Calculated properties

Within GFN1-xTB (tight binding), CuPt-ordered GaAlAs2 (pressurized to 1 GPa) is found to have a lowest optical phonon frequency at Γ (imaginary shown as negative) of 41.43 cm-1.

Within MACE-MPA-0+D3(BJ) (machine-learned potential), coloradoite (HgTe) (under uniaxial strain of +0.8% in the [001] direction) is found to have a lowest optical phonon frequency at Γ (imaginary shown as negative) of 105.1 cm-1.